{"formula": "Ca-Mg-Co-Rh compound Ca₄Mg₂CoRh₃", "sg": "C2", "xc": "HISS", "remark": "doubtful", "ΔH_mix relative to Ca₂MgRh₂ (Immm) and Ca₂MgCo₂ (Immm) [meV atom⁻¹]": -40.77}
{"formula": "Ca-Mg-Co-Rh compound Ca₄Mg₂Co₃Rh", "sg": "C2", "xc": "HISS", "remark": "doubtful", "ΔH_mix relative to Ca₂MgRh₂ (Immm) and Ca₂MgCo₂ (Immm) [meV atom⁻¹]": -37.24}